| crystal | symmetry | case | theory | remark | result | measured |
|---|---|---|---|---|---|---|
| TaNbWMo | No. 139 | - | r2SCAN+SOC | - | V/N 16.7 A^3/atom | - |
| SiP | No. 166 | - | HSE06+D3(BJ) | doubtful: it includes the strain energy of another functional's geometry | heat of formation -0.15 eV per atom | SiP (Cmc21): formation enthalpy = -15 kcal/mol |
| chalcopyrite MgGeP2 | - | +1.6% uniaxial strain parallel to [001] | TASK | - | theoretical E_g^dir 2.473 eV | unstrained MgGeP2 (sphalerite, F-43m): band gap = 2.0 eV |
| Ca2PCl | No. 166 | - | PBEsol | - | theoretical E_g^dir 1.637 eV | - |